DFT results

r²SCAN+rVV10 predicts that a free-standing (100) slab of nonpolar orthorhombic (Pbcn) ZrO<sub>2</sub> with 4 cation layers (indices based on a 5.0 × 5.6 × 5.2 Å unit cell, bare surfaces) (remark: not checked against measurements; the Pbcn crystal isn't quite a minimum; the film left that phase as it relaxed, and what it became depends on the search) has an effective coordination number (ECoN) of cation layer 1, counted from the surface (average of the two surfaces) of 4.8 and an effective coordination number (ECoN) of cation layer 2, counted from the surface (average of the two surfaces) of 6.3.
r²SCAN+rVV10 gives a (110)-cut slab of B1-GaN (Fm-3m) with 3 cationic layers and vacuum on both sides (without adsorbed species) (remark: not checked against measurements) an effective coordination number (ECoN) of cation layer 1, counted from the surface (average of the two surfaces) of 4.0 and an effective coordination number (ECoN) of cation layer 2, counted from the surface (average of the two surfaces) of 6.0.